Simulation summary

Formula, System, Theory, Remark, Result
c-silicon, "Li(i)-V(Si), net spin 2 μB at charge +1 and 3 μB at charge 0", DFT (r2SCAN), the spin is unsure; such energies were too low in their lab check, "Eem for electron capture at q = +1 (vertical, if radiative) 0.63 eV; vertical valence-band-to-defect transition energy, initial charge +1 0.15 eV"
"amorphous mixed oxide of indium, gallium and zinc in the atomic proportions 3:1:2", "In atom (bonded to 6 O at 2.07 to 2.37 Å), defect-free, quenched sample 1", r²SCAN with semicore states, "such values missed their lab check, which had only other elements; a learned potential made the glass", C_Q(¹¹⁵In) 232 MHz
L12 Pt3Ag, r2SCAN structure, LAK + Boltzmann transport with a constant mean free path, the same calculation in r2SCAN missed its lab check, weak-field ordinary Hall coefficient at 295 K -0.821 ×10⁻¹⁰ m³/C
the gas-phase protolysis Rh(EtCp)(CO)2 + HI → RhI(CO)2 + EtCpH, EtCpH: 1-ethylcyclopentadiene, r²SCAN-D4//ωB97X-D3(BJ), the same calculation in ωB97M-V missed its lab check on activation energies; the saddle lies below the separated products, 298 K activation enthalpy for the singlet channel measured from the separated-reactant asymptote 51.7 kJ/mol